{"compound": "AlFe₂O₆V", "space_group": "R3, No. 146", "method": "spin-polarised G₀W₀@HSE06 (with PBEsol+U's spin-orbit coupling added)", "splitting between majority- and minority-spin CBMs (HSE06-based G0W0, SOC included) [eV]": 0.26, "HSE06+G0W0 band gap with spin-orbit coupling [eV]": 2.66, "separation between the CBM and the lowest empty d state in spin-orbit-corrected one-shot GW starting from HSE06 [eV]": 0.00}